[rev-vdW-DF2] TaH2Cp2 adsorbed on N-terminated ε-TaN(10-11) (remark: an adsorbate's ring lies on the surface, and has nearly left its metal): shortest adsorbate-to-substrate Ta–N bond distance = 2.15 Å, shortest Ta(adsorbate)–Ta(surface) bond length = 2.92 Å, shortest adsorbate-to-substrate C–Ta bond distance = 2.23 Å, shortest adsorbate-to-substrate H–Ta bond distance = 1.86 Å, longest Ta–C bond in the adsorbed species = 2.72 Å, longest Ta–H bond in the adsorbed species = 2.02 Å